## Ag2Al2Au3Cu2 in P3m1, at a pressure of 3 GPa
GGA-PBEsol results
cell volume per atom: 14.9 Å³/atom

## Ag3Cu3Sn2 in P-6m2, ε_[1-100] = +2.4%, uniaxial
MACE-MPA-0 (machine-learned potential) results
cell volume per atom: 17.2 Å³/atom